With PET-OMAD-S (machine-learned potential), we obtain for orthorhombic GeSc2SeTe3 in Imm2 an average volume per atom of 27 Å³/atom.